Calculated properties

GaAlBi2 [R3m], neutral Ga vacancy, 28-atom cell, from the pure elements / DFT (r2SCAN) / formation energy E_f: 1.59 eV
Sn₂S₃Te [#156], neutral missing Te atom, 24-atom cell, from the pure elements / HSE06+D3(BJ) (remark: doubtful: it includes the strain energy of another functional's geometry) / formation energy E_f: 1.05 eV